DFT results

Task: estimate the TASK result for interstitial oxygen near the interface between amorphous HfO2 and the underlying amorphous SiO2 (depth of 6.0 Å in amorphous HfO2 from interface 1, 2 O neighbor(s) in charge state +2, 3 Hf neighbor(s) in charge state -2) (remark: one site in one model; shallow levels aren't counted; includes a wider rearrangement of the stack; the defect moves or rebonds away from this site; its depth differs with its charge).
Answer: q(E_F = E_VBM), a-HfO2 2 e and defect charge state with the Fermi level at the conduction band edge of amorphous HfO2 -2 e